Formula	Symmetry	Method	Remark	net magnetization [Bohr magnetons per atom]
M'-lutetium tantalate	-	HSEsol	-	0.0
orthorhombic LaYCu₁₀	Pmmm, orthorhombic	r2SCAN	-	0.0
KNiIO6	P312	r²SCAN+U	-	0.0
hexagonal niobium ditelluride (NbTe₂)	P6̄m2, hexagonal	r²SCAN+rVV10	the magnetic order is undecided	0.1
triclinic CsSb₂S₄	P1̄, triclinic	r²SCAN+rVV10	-	0.0
hexagonal cerium(III) phosphate (CePO₄)	P6₂22, hexagonal	r²SCAN+rVV10	the magnetic order is undecided	0.1
tetragonal Co₃Al₂Si	P4/mmm, tetragonal	r2SCAN	-	0.2
tetragonal CuCd₂GaTe₄	I4̄, tetragonal	HSE06	-	0.0
cubic Hf₄MoIr₃	Im3̄m, cubic	r2SCAN	-	0.0
tetragonal Hf₄GaSi	P4/mcc, tetragonal	r2SCAN	-	0.0
orthorhombic HgTl₂In	Cmmm, orthorhombic	r2SCAN	-	0.0
monoclinic Sr₂CdO₂I₂	C2/m, monoclinic	HSEsol	-	0.0
orthorhombic SrCu₄Ag	Cmmm, orthorhombic	r2SCAN	-	0.0
RbBS2	R-3c	r²SCAN+rVV10	-	0.0
orthorhombic gadolinium manganite (GdMnO₃)	Pnma, orthorhombic	r²SCAN+U	-	0.6
orthorhombic K₂ZnGe₂O₆	C222₁, orthorhombic	r2SCAN	-	0.0
cubic Ni₇Si	Fm3̄m, cubic	r2SCAN	-	0.5
LiDyW2O8	P2/c	HSE06	4f moments left out	0.0
monoclinic YAuZn₁₁	C2/m, monoclinic	r2SCAN	-	0.0
trigonal GaGeTe₃	P3̄1m, trigonal	r²SCAN+rVV10	-	0.0
tetragonal SrRu₂As₂	I4/mmm, tetragonal	rev-vdW-DF2	-	0.0
monoclinic RbV₄O₁₀	C2/m, monoclinic	r2SCAN	the magnetic order is undecided	0.0
hexagonal Rh₃Sn	P6₃/mmc, hexagonal	r2SCAN	-	0.0
rhombohedral CdZnTeS	R3m, rhombohedral	r2SCAN	-	0.0
Sc3AuO	I4/mcm	r2SCAN	-	0.0
tetragonal Li₂BaPbO₄	I4̄2m, tetragonal	r2SCAN	-	0.0
orthorhombic zirconium digermanide (ZrGe₂)	Cmcm, orthorhombic	r2SCAN	-	0.0
orthorhombic Y₂HfO₅	Cmcm, orthorhombic	r²SCAN+rVV10	-	0.0
tetragonal ScHf₄TaGe₄	P4/m, tetragonal	r2SCAN	-	0.1
LiScSeS	P3m1	r2SCAN	-	0.0
trigonal MgBe₂As₂	P3̄m1, trigonal	HSE06	-	0.0
orthorhombic SrNi₅P₂	Immm, orthorhombic	r2SCAN	the magnetic order is undecided	0.1